PBEsol on HSE06 geometries gives the gallium vacancy paired with a substitutional germanium impurity at the gallium site (V$_{Ga}$–Ge$_{Ga}$) in GaN (gallium nitride) (charge +1, spin 3/2, about C1 symmetry, nucleus: Ga with 4 N at 1.93 to 1.94 Å, 3.89 Å from the atom with the most spin, mean of 3 alike) (remark: the ground state is unsure; the isotropic part lacks core polarization) an isotropic ⁶⁹Ga hyperfine coupling a of -29.3 MHz and an axial ⁶⁹Ga hyperfine coupling b (A∥ = a + 2b) of -0.64 MHz.